DFT results

| formula | system | method | remark | energy change of the surface reaction, each species adsorbed on its own [eV] |
|---|---|---|---|---|
| the reaction SiH3Cl* → SiH2Cl* + H* on Ni/Si-terminated NiSi(111) precovered with 1.3 iPr-amd per nm² | 1.54 nm² cell, iPr-amd: N,N'-diisopropylacetamidinate | RPBE//rev-vdW-DF2 | not checked against measurements; an adsorbed state may be short-lived | -0.69 |